Calculated properties

## ScNb2Si2 [P4/mbm]
r2SCAN meta-GGA results
PDOS(EF) of scandium 3d orbitals per eV per atom of Sc: 0.35
PDOS(EF) of niobium 4d orbitals per eV per atom of Nb: 0.69
PDOS(EF) of silicon 3p orbitals per eV per atom of Si: 0.060